Q: What does r²SCAN+U give for Tl2Mn3O8 (space group C2/m, No. 12)?
A: The nearest-neighbour bond length d(Mn–O) is 1.90 Å and the nearest-neighbour bond length d(Tl–O) is 2.15 Å.

Q: What does r²SCAN+rVV10 give for Sr2AuP (space group R3m)?
A: The nearest-neighbour bond length d(Sr–P) is 2.98 Å and the nearest-neighbour bond length d(Sr–Au) is 3.31 Å.